When orthorhombic Tc5Si3 in No. 55 is calculated with r2SCAN, the calculated density is 8.96 g/cm^3, the energy above the convex hull of competing phases is 187 meV per atom, the cohesive energy (E_coh) is 5.93 eV per atom and the Fermi-level density of states is 0.89 per eV per atom. Experimentally, Tc5Si3 (phase not stated) has a density of 8.968 g/cm³ (X-ray). We ran r2SCAN+rVV10 on orthorhombic SrPtSb2 in No. 63 and found that its calculated density is 8.23 g/cm^3, its energy above the convex hull of competing phases is 54 meV per atom, its cohesive energy (E_coh) is 4.25 eV per atom and its Fermi-level density of states is 0.30 per eV per atom. We ran r2SCAN on hexagonal La2Ti4O11 in No. 176 and found that its calculated density is 5.56 g/cm^3, its energy above the convex hull of competing phases is 79 meV per atom and its cohesive energy (E_coh) is 6.86 eV per atom. We ran r2SCAN+rVV10 on rhombohedral Ba2PbSbO6 in No. 148 and found that its calculated density is 7.58 g/cm^3, its energy above the convex hull of competing phases is -11 meV per atom, its cohesive energy (E_coh) is 4.99 eV per atom and its Fermi-level density of states is 0.11 per eV per atom.